crystal & symmetry & system & method & remark & result \\
\hline
RuAl & Pm-3m & free-standing 1.9 nm thick (110) film, 9 atomic layers, with 7.9 N atoms/nm² adsorbed in an ordered layer on the top face, 300 K, current along [1-10] & DFT-r2SCAN & not checked against measurements; for the clean film: magnetic here, unlike the bulk, perhaps spuriously; for the clean film: functionals differ widely on its moments & ratio to the clean film's ballistic conductance (along the same crystal direction) 0.793 \\
single Al adatom on freestanding 1H-MoS$_{2}$ monolayer with a vertical O_S + O_S substitutional pair & - & transition state for permeation through the layer & r2SCAN+rVV10 & - & distance from the sheet's mid-plane 0.97 Å; Bader charge of Al 2.42 e; Hirshfeld moment of Al 0.09 μB; net spin moment 1 μB; shortest Al-O distance 1.70 Å; shortest Al-S distance 2.38 Å \\
low-k organosilicate glass (SiCOH) with a 1:3 CH3:Si ratio (Si$_{30}$C$_{10}$O$_{55}$H$_{30}$ supercell) & - & reaction Si-CH3 + HF → Si-F + CH4 of one molecule with one Si-CH3 bond, for one 1.83 Å Si–C bond selected for low product energy, attacked Si coordinated by 3 O and 1 C, leaving C by 3 H and 1 Si, at 110°, 111° and 112° to the breaking bond & PBE0-D3(BJ) on r2SCAN+rVV10 geometries & the glass is a bond-switching model & computed gap of the cell at Γ (before the molecule comes) 8.00 eV; computed gap of the cell at Γ (with the molecule beside it, before it reacts) 7.91 eV; computed gap of the cell at Γ (at the transition state) 7.88 eV; computed gap of the cell at Γ (in the product) 8.10 eV \\
Si(CH$_{3}$)(CHCH$_{2}$)* → SiCHCH$_{2}$* + CH$_{3}$* on Al-terminated θ-CuAl$_{2}$(001) & - & - & optB88-vdW//rev-vdW-DF2 & the same calculation in rev-vdW-DF2 missed its lab check & activation barrier from the adsorbed reactant 1.29 eV \\